1. Hf2In2N (P63/mmc): DFT (r2SCAN) B0 120 GPa
2. Sb2Zr (P4/nmm): DFT (r2SCAN) crystal density 7.53 g/cc, decomposition energy ΔEd (compound minus competing phases) 65 meV/atom, cohesive energy Ec 4.16 eV atom⁻¹, Fermi-level density of states 0.39 per eV per atom
3. Ba5BeO66Ta24 (P3): DFT (r2SCAN) E_f -3.15 eV atom⁻¹
4. O12TiW3Zn4 (Cm): DD-RSH-CAM with spin-orbit coupling computed E_gap 3.00 eV